r2SCAN+rVV10 predicts that a single Rh adatom at an A step (with a square microfacet) of Ir(111) (remark: this method missed its lab check on metal adatoms) has an adsorption energy at the step's foot, from the free atom (negative if bound) of -5.982 eV. PBEsol predicts that a single Mn adatom at a close-packed step on vicinal Cu(100) (remark: the same calculation in r2SCAN+rVV10 missed its lab check on metal adatoms) has an adsorption energy at the step's foot, from the free atom (negative if bound) of -3.591 eV.